α-lead dioxide, Cr<sub>Pb</sub>, 1-in-8 replacement / HSE06 / calculated width of the largest electronic gap close to E<sub>F</sub> 0.487 eV / calculated energy separation between the highest filled and lowest empty states 0.076 eV; vs expt.: undoped PbO2 (β, P42/mnm): optical gap 1.7 eV
Sr2AlNbO6 [Fm-3m], Cu substituting for Nb, 1 in 4 / r2SCAN / substitutional energy 11.98 eV
RhNi5In3Sn3 [Pmm2], neutral In vacancy (next to 3 In and 6 Ni), 24-atom cell / r2SCAN / avg. 1NN radial relaxation around the defect (+ outward, − inward) -0.053 angstrom / displacement d<sub>max</sub> of the most displaced host atom 0.293 angstrom
delta-tungsten mononitride, Ag<sub>W</sub>, 1-in-18 replacement / r²SCAN+SOC / substitutional energy 0.34 eV
Mg4Au3Ga [P4/mmm], (110) surface, 11.6 Å film / PBEsol+D3(BJ) / density of states N(E) averaged over approximately E<sub>F</sub> ± 0.2 eV 0.356 states/eV per atom
VPdTe<sub>4</sub> [Cm], sheet, 1 layer thick / PBEsol / calculated energy band gap 0.00 eV
ZrZn<sub>2</sub>Sb [I-4m2] / PBEsol (remark: without LO-TO splitting) / highest Γ-point phonon frequency 207 1/cm
Ca<sub>3</sub>PBr<sub>3</sub> [Pm-3m] / PBEsol / second-order elastic constant C<sub>44</sub> 18.67 GPa / Poisson's ratio from the Hill-averaged bulk and shear moduli 0.234
Sr<sub>2</sub>MgPd<sub>3</sub>Ge<sub>4</sub> [C222], La<sub>Sr</sub>, 1-in-6 replacement / r2SCAN / substitutional energy -0.93 eV
Mn2GeBr6 [C2/m], sheet, 1 layer / r²SCAN+SOC / largest local magnetic moment (spin contribution) 4.515 μB / largest single-atom μ<sub>orb</sub> (magnitude) 0.006 μB
NaLiTa<sub>2</sub>S<sub>4</sub> [P-3m1], (11-20)-oriented surface, film thickness 8.3 Å / r²SCAN+D3(BJ)-ATM / γ<sub>surf</sub> 1.70 J m-2
Pd<sub>2</sub>SiGe<sub>5</sub>P<sub>4</sub> [P1] / PBEsol / formation energy per atom -0.23 eV atom⁻¹